DFT results

According to DFT-r2SCAN, N_{i} in diamond (carbon) has a distance between N and its nearest neighbor C in the +1 charge state of 1.26 angstrom and a distance between N and its nearest neighbor C in the -1 charge state of 1.27 angstrom.